1. F_i point defect near the interface of a-Al₂O₃ on a-InGaZn₄O₇, 5.3 Å inside a-Al₂O₃ from interface 1, Al coordination number 2 (q = +1) and 1 (q = -1): TASK (remark: one site in one model; one charge is only metastable; the glass itself may hold the carrier; includes a wider rearrangement of the stack; involves a charge at which the stack's own anions bond to each other; the same calculation in HSE06 missed its lab check) Et − Ev (+1/0), a-InGaZn₄O₇ -0.06 eV